amorphous InGaZnO4 with a low mass density of 5.53 g cm⁻³, O atom (bonded to 2 In and 1 Zn; 2.99 Å from the defect) at an O vacancy holding two H (charge 0; as two H on metals; the missing O was bonded to 1 In and 2 Ga; nearest metals Ga at 1.6 Å, In at 2.2 Å, Ga at 2.5 Å, Zn at 2.9 Å and Ga at 3.6 Å) / r²SCAN (remark: not checked against measurements; a learned potential made the glass; with the core hole its sign may differ) / initial-state chemical shift of the O 1s binding energy from its mean in the defect-free film -0.19 eV / O 1s binding energy shift in the initial-state approximation, relative to the same atom without the defect -0.04 eV